| formula | symmetry | functional | result |
|---|---|---|---|
| Sc2NbMo3 | R-3m | r²SCAN | cell volume per atom 18.7 A^3/atom |
| CaS2C2O6F6 | No. 148 | rev-vdW-DF2 | average electron effective mass 0.90 m0 |